| formula | space group | system | theory | remark | result |
|---|---|---|---|---|---|
| clean Ti(0001) surface | - | O atom (in C4MoO4; bonded to C) of reacted Mo(CO)6 (split into C4MoO4 (on Ti), C (on Ti), O (on Ti) and CO (on Ti)), surface concentration Γ = 0.84 nm⁻² | PBEsol ΔSCF on r2SCAN+rVV10 geometries | its lab check passed, but had no case like this; other products may be lower; a charge-transfer final state, so the main line may lie higher | O 1s core-level binding energy relative to EF (calibrated against one experimental peak) 532.03 eV |
| Ni2Si | Pnma | dissolved Ru, rich limits set by the pure elements or spontaneous vacancies, ignoring other compounds | optB86b-vdW on r2SCAN geometries | the same calculation in r2SCAN missed its lab check | equilibrium activation energy for diffusion by the Ni vacancy mechanism, relative to its most stable site (Ni-rich limit) 2.50 eV; equilibrium activation energy Q for diffusion via Ni vacancies in the Si-rich limit, measured from its lowest-energy site 1.69 eV |
| amorphous indium zinc oxide with an atomic In:Zn ratio of 1:1 | - | O atom (bonded to 2 In and 2 Zn at 1.96 to 2.24 Å), defect-free, melt-quenched sample 7 | HSE06 on r2SCAN geometries | such values missed their lab check; a learned potential made the glass | ¹⁷O quadrupolar coupling constant C_Q -3.07 MHz |
| amorphous Ga-Zn oxide (Ga:Zn = 5:1) | - | O atom (bonded to 2 Ga and 2 Zn; to 1 Ga and 2 Zn without the defect; 3.28 Å from the defect) at interstitial H (charge +1; as a hydroxyl; nearest metals Ga at 2.4 Å, Ga at 2.4 Å, Ga at 2.6 Å, Zn at 2.7 Å and Zn at 3.1 Å) | r2SCAN | such values missed their lab check; a learned potential made the glass | ¹⁷O quadrupolar coupling constant C_Q 2.33 MHz; η (EFG) 0.68 |
| hafnon (HfSiO4) | - | sulfur–vacancy pair moving on the oxygen sublattice, path: the lowest for long-range travel, charge 0 | r2SCAN | not checked against measurements | ΔP_min, lowest principal value of the transition-state elastic dipole tensor less the orientational average of the ground-state one (P > 0 for expansion) -9.3 eV; middle principal value of the elastic dipole difference between the transition state and the orientational average of the ground state, positive for expansion -1.0 eV; largest eigenvalue of ΔPij = Pij(saddle) − ⟨Pij(ground state)⟩ averaged over orientations (positive for lattice expansion) 24.3 eV |
| single interstitial Ir atom in a-HfAl2O5 | - | q = +3, EF = Eg/2 above the VBM, average of the lowest-energy sites of all cells | r2SCAN+rVV10 on r2SCAN geometries | not checked against measurements; a learned potential made the glass; the glass settled further in some cells | E_sol vs. bulk Ir 4.78 eV; E_sol vs. isolated Ir atom -2.79 eV |
| monoclinic ZrO2 | - | yttrium atom occupying a zirconium lattice site paired with a vacancy on the oxygen sublattice (Y_Zr–V_O), charge 0, spin 1/2, on the O site with 3 Zr at a mean 2.09 Å, about C1 symmetry, nucleus: Zr with 6 O at 2.05 to 2.27 Å, 3.49 Å from the atom with the most spin | PBEsol on HSE06 geometries | - | spin density integrated over the atom's Voronoi cell 0.220 electrons |
| diamond cubic Si | Fd-3m | Au on Si's site next to Sb on Si's site, charge 0, spin 1, about C3v symmetry, nucleus: Si with 4 Si at 2.35 to 2.37 Å, 3.83 Å from the atom with the most spin, mean of 6 alike | DD-PBE0 on HSE06 geometries | the ground state is unsure | spin density integrated over the atom's Voronoi cell 0.041 electrons |
| Zn-doped BaZrO3 perovskite (1 Zn replacing Ba per 8 f.u.) | - | zero-stress equilibrium, P1 structure, pseudocubic a ≤ b ≤ c | PBEsol on r2SCAN+rVV10 geometries | this method missed its lab check | ε∞ along a 4.96; clamped-ion permittivity along the b axis 4.86; ε∞ along c 4.90 |
| amorphous gallium zinc oxide with an atomic Ga:Zn ratio of 1:2 | - | H atom (neighbours Ga at 1.54 Å (which has 3 O); nearest O at 2.68 and 2.71 Å) at an O vacancy holding one H (charge -1; as H on metal; the missing O was bonded to 1 Ga and 3 Zn; nearest metals Zn at 1.8 Å, Zn at 1.9 Å, Zn at 1.9 Å, Ga at 2.3 Å and Zn at 3.2 Å) | LAK on r2SCAN geometries | such values missed their lab check, which had only other elements; a learned potential made the glass; metals trap two of the electrons, and in HSE06 such forms are almost never as stable as charge +1 | nuclear quadrupole coupling constant C_Q of ²H 0.083 MHz; η (EFG) 0.04 |
| Zn4SeS3 | P-43m | Sb on S's site, an ordered alloy | r2SCAN with HSE06 band edges | a charge may not be stable; may be too deep; the host's gap may be too narrow; this method missed its lab check | (2+/1+) CTL above the VBM 0.14 eV; (2+/1+) CTL below the CBM 2.89 eV |
| amorphous indium zinc oxide with an atomic In:Zn ratio of 5:1 | - | In atom (with a share of the trapped electrons; neighbours O at 2.13, 2.22, 2.25 and 2.27 Å; nearest metal In at 3.02 Å; 1.81 Å from the defect) at an O vacancy (charge 0; the missing O was bonded to 3 In; nearest metals In at 1.8 Å, In at 1.9 Å, In at 2.2 Å, Zn at 3.4 Å and Zn at 3.5 Å) | r2SCAN | a learned potential made the glass; it may ionize in a larger cell; includes a lasting rearrangement of the glass | Δns in the atomic sphere relative to the same atom without the defect 0.12 |